{"compound": "Zn2AuSbO6", "space_group": "P4_2/mmc", "method": "r2SCAN+rVV10", "density [g/cm^3]": 7.14, "decomposition energy ΔE_d (compound minus competing phases) [meV per atom]": 115, "E_coh [eV per atom]": 3.91}
{"compound": "BaIn2ZrSe6", "space_group": "P2_1/m", "method": "r²SCAN", "density [g/cm^3]": 5.48, "decomposition energy ΔE_d (compound minus competing phases) [meV per atom]": 106, "E_coh [eV per atom]": 4.02}
{"compound": "Cu3HfO5", "space_group": "P2_1", "method": "r²SCAN", "density [g/cm^3]": 7.68, "decomposition energy ΔE_d (compound minus competing phases) [meV per atom]": 40, "E_coh [eV per atom]": 5.32}
{"compound": "YNb3C3", "space_group": "Cm", "method": "r²SCAN", "density [g/cm^3]": 6.87, "E_coh [eV per atom]": 7.22, "DOS at E_F [per eV per atom]": 0.29}
{"compound": "HfGeAs2", "space_group": "P4/nmm", "method": "r2SCAN+rVV10", "density [g/cm^3]": 8.93, "decomposition energy ΔE_d (compound minus competing phases) [meV per atom]": 136, "E_coh [eV per atom]": 4.74, "DOS at E_F [per eV per atom]": 0.24}
{"compound": "NiAs-type iron monosulfide", "space_group": "P6_3/mmc", "method": "r2SCAN+rVV10", "density [g/cm^3]": 4.93, "decomposition energy ΔE_d (compound minus competing phases) [meV per atom]": 80, "E_coh [eV per atom]": 4.45, "experiment": "density = 4.84 g/cm³ (NiAs type), cohesive energy = 4.14 eV per atom (NiAs type)"}
{"compound": "Ca2FeRh4B4", "space_group": "Fmmm", "method": "r²SCAN", "density [g/cm^3]": 6.73, "decomposition energy ΔE_d (compound minus competing phases) [meV per atom]": 51, "E_coh [eV per atom]": 5.61, "DOS at E_F [per eV per atom]": 0.05}
{"compound": "ZnFe2GeN4", "space_group": "P222_1", "method": "r²SCAN", "density [g/cm^3]": 5.69, "decomposition energy ΔE_d (compound minus competing phases) [meV per atom]": 11, "E_coh [eV per atom]": 4.46}
{"compound": "LaF", "space_group": "P4/nmm", "method": "r²SCAN", "density [g/cm^3]": 5.30, "decomposition energy ΔE_d (compound minus competing phases) [meV per atom]": 185, "E_coh [eV per atom]": 5.22, "DOS at E_F [per eV per atom]": 0.28}
{"compound": "ZnInGeN3", "space_group": "P2_1", "method": "r²SCAN", "density [g/cm^3]": 6.44, "decomposition energy ΔE_d (compound minus competing phases) [meV per atom]": 34, "E_coh [eV per atom]": 3.91}
{"compound": "Mo5N6", "space_group": "P6_322", "method": "r2SCAN+rVV10", "density [g/cm^3]": 8.23, "E_coh [eV per atom]": 6.02, "DOS at E_F [per eV per atom]": 0.05}
{"compound": "Sc3Ga5O12", "space_group": "Ia-3d", "method": "r²SCAN", "density [g/cm^3]": 5.26, "decomposition energy ΔE_d (compound minus competing phases) [meV per atom]": 51, "E_coh [eV per atom]": 5.72}
{"compound": "AgCo(SeO4)2", "space_group": "C2/m", "method": "r2SCAN+U", "density [g/cm^3]": 4.72, "decomposition energy ΔE_d (compound minus competing phases) [meV per atom]": 4}
{"compound": "Cu2O3 (copper sesquioxide)", "space_group": "R-3c", "method": "r²SCAN", "density [g/cm^3]": 6.21, "E_coh [eV per atom]": 3.82}
{"compound": "Mn2Si3O8", "space_group": "P-4", "method": "r2SCAN+U", "density [g/cm^3]": 3.00, "decomposition energy ΔE_d (compound minus competing phases) [meV per atom]": 67}
{"compound": "Hg3Bi2P4", "space_group": "C2/m", "method": "r2SCAN+rVV10", "density [g/cm^3]": 8.41, "decomposition energy ΔE_d (compound minus competing phases) [meV per atom]": 127, "E_coh [eV per atom]": 2.26, "DOS at E_F [per eV per atom]": 0.22}
{"compound": "SrAuSnF7", "space_group": "P-1", "method": "r²SCAN", "density [g/cm^3]": 5.91, "decomposition energy ΔE_d (compound minus competing phases) [meV per atom]": 35, "E_coh [eV per atom]": 4.25}
{"compound": "Y2RuO6", "space_group": "P-3m1", "method": "r²SCAN", "density [g/cm^3]": 5.87, "decomposition energy ΔE_d (compound minus competing phases) [meV per atom]": 169, "E_coh [eV per atom]": 5.97, "DOS at E_F [per eV per atom]": 0.25}
{"compound": "In2IrO6", "space_group": "P42/mnm", "method": "r²SCAN", "density [g/cm^3]": 7.79, "decomposition energy ΔE_d (compound minus competing phases) [meV per atom]": 62, "E_coh [eV per atom]": 4.50}
{"compound": "SrW5Ge3", "space_group": "Pmm2", "method": "r²SCAN", "density [g/cm^3]": 12.01, "decomposition energy ΔE_d (compound minus competing phases) [meV per atom]": 70, "E_coh [eV per atom]": 6.04, "DOS at E_F [per eV per atom]": 0.37}
{"compound": "Co4Ni4Pd", "space_group": "Cmcm", "method": "r²SCAN", "density [g/cm^3]": 9.55, "decomposition energy ΔE_d (compound minus competing phases) [meV per atom]": 42, "E_coh [eV per atom]": 4.61, "DOS at E_F [per eV per atom]": 0.62}
{"compound": "TiVO4", "space_group": "P2_1", "method": "r2SCAN+U", "density [g/cm^3]": 4.48, "decomposition energy ΔE_d (compound minus competing phases) [meV per atom]": 9}
{"compound": "Ba8Ta7O24", "space_group": "P3m1", "method": "r²SCAN", "density [g/cm^3]": 8.10, "decomposition energy ΔE_d (compound minus competing phases) [meV per atom]": 46, "E_coh [eV per atom]": 6.81, "DOS at E_F [per eV per atom]": 0.12}
{"compound": "ScZrFe3Ru", "space_group": "R3m", "method": "GGA-PBEsol", "density [g/cm^3]": 7.88, "decomposition energy ΔE_d (compound minus competing phases) [meV per atom]": 46, "DOS at E_F [per eV per atom]": 0.92}